Computed values

With r2SCAN, we obtain for cleavage through a sheet of Mn on Ta sites in the (10-10) plane of hexagonal tantalum mononitride (TaN) in P-6m2, #187 (WC-type structure, 2.95 Mn per nm² or 1 per 4 primitive cells of the plane, neutral cell, cut between atomic planes 1.70 Å apart, with N outermost on one side and Ta on the other, with Mn in the crystal before cleaving) (remark: r2SCAN probably overstates the clean faces' magnetism) a Bader charge of Mn of 0.91 e, a shortest Mn-N distance of 2.274 Å, a magnetic moment of Mn of 3.32 μB and an expansion normal to the sheet of -0.02 Å.
Calculations on an extra Mn atom in organosilicate glass (SiCOH) with one methyl group to each Si (charge 0, mean over cells) with r2SCAN (remark: the glass is a bond-switching model; an electronic state is unsure) yield a Bader charge of Mn (at the transition state of migration) of 0.80 e, a net spin moment (at the transition state of migration) of 4.3 μB, a distance from Mn to its nearest atom (at the transition state of migration) of 1.63 Å and a strain energy of the glass (at the transition state of migration) of 4.27 eV.
With r2SCAN, we obtain for Mn on Au's site at the coherent twin boundary on (111) in cubic gold (Au) in Fm-3m, #225 a Bader charge of Mn (on the site nearest the fault plane) of 1.11 e, a distance from Mn to its nearest atom (on the site nearest the fault plane) of 2.881 Å, a Bader charge of Mn (far from the fault) of 1.11 e, a distance from Mn to its nearest atom (far from the fault) of 2.882 Å and a relaxation volume (far from the fault) of -1.8 Å³.
With r2SCAN, we obtain for substitutional manganese on the niobium site (MnNb) in hexagonal niobium diboride (NbB2) in P6/mmm, #191 a Bader charge of Mn of 1.05 e, a magnetic moment of Mn of 3.54 μB, a relaxation volume of -1.7 Å³, a shortest Mn-B distance of 2.42 Å and a shortest Mn-Nb distance of 3.10 Å.